Simulation summary

formula  symmetry  case  theory  remark  result
β-gallium oxide  -  interstitial boron diffusion, path: the lowest for long-range travel along one line, charge +3  r2SCAN  a rival form or path lies close; not checked against measurements  migration volume (positive if pressure raises the barrier) 0.7 Å³; slope of the migration barrier with tensile biaxial strain in the (001) plane -100 meV/%; slope of the migration barrier with tensile strain under uniaxial stress along [100] -59 meV/%
c-silicon  -  interstitial palladium diffusion, path: the lowest for long-range travel, charge 0  HSE06  the same calculation in r2SCAN missed its lab check  migration volume (positive if pressure raises the barrier) 4.8 Å³; slope of the migration barrier with tensile biaxial strain in the (001) plane -37 meV/%; slope of the migration barrier with tensile strain under uniaxial stress along [110] (minimum over orientations) -27 meV/%; slope of the migration barrier with tensile strain under uniaxial stress along [110] (maximum over orientations) -7 meV/%
4H-silicon carbide  -  migration of the Se_Si–v_Si pair, path: the lowest for long-range travel within one plane, charge +1  r2SCAN  a rival form or path lies close; not checked against measurements  migration volume (positive if pressure raises the barrier) 10.1 Å³
monoclinic HfO2  P21/c  Zr migration by the interstitial mechanism, path: the lowest for long-range travel along one line, charge +2  HSE06  a rival form or path lies close; not checked against measurements  migration volume (positive if pressure raises the barrier) 10.2 Å³; slope of the migration barrier with tensile biaxial strain in the (001) plane -89 meV/%; slope of the migration barrier with tensile strain under uniaxial stress along [100] -21 meV/%
α-Al2O3  R-3c  Si migration by the interstitial mechanism, path: the lowest for long-range travel, charge +4  PBEsol  depends on the cell's size; a rival form or path lies close; not checked against measurements  migration volume (positive if pressure raises the barrier) 5.8 Å³; slope of the migration barrier with tensile biaxial strain in the (001) plane -48 meV/%; slope of the migration barrier with tensile strain under uniaxial stress along [100] (minimum over orientations) -79 meV/%; slope of the migration barrier with tensile strain under uniaxial stress along [100] (maximum over orientations) 26 meV/%
hexagonal gallium nitride  -  interstitial zirconium diffusion, path: the lowest for long-range travel within one plane, charge +2  PBEsol  a rival form or path lies close; not checked against measurements  migration volume (positive if pressure raises the barrier) -0.1 Å³; slope of the migration barrier with tensile biaxial strain in the (001) plane 73 meV/%; slope of the migration barrier with tensile strain under uniaxial stress along [100] (minimum over orientations) 4 meV/%; slope of the migration barrier with tensile strain under uniaxial stress along [100] (maximum over orientations) 65 meV/%
cubic diamond (carbon)  -  interstitial palladium diffusion, path: the lowest for long-range travel, charge 0  PBEsol  the same calculation in r2SCAN missed its lab check  migration volume (positive if pressure raises the barrier) 0.2 Å³; slope of the migration barrier with tensile biaxial strain in the (001) plane (minimum over orientations) -32 meV/%; slope of the migration barrier with tensile biaxial strain in the (001) plane (maximum over orientations) 9 meV/%; slope of the migration barrier with tensile strain under uniaxial stress along [110] (minimum over orientations) -350 meV/%; slope of the migration barrier with tensile strain under uniaxial stress along [110] (maximum over orientations) 348 meV/%
Al (aluminum)  Fm-3m  migration of the Cu_Al–v_Al pair, path: the lowest for long-range travel  r2SCAN  a rival form or path lies close; the same calculation in PBEsol missed its lab check  migration volume (positive if pressure raises the barrier) 4.6 Å³; slope of the migration barrier with tensile biaxial strain in the (111) plane (minimum over orientations) -52 meV/%; slope of the migration barrier with tensile biaxial strain in the (111) plane (maximum over orientations) -10 meV/%; slope of the migration barrier with tensile strain under uniaxial stress along [100] (minimum over orientations) -39 meV/%; slope of the migration barrier with tensile strain under uniaxial stress along [100] (maximum over orientations) 6 meV/%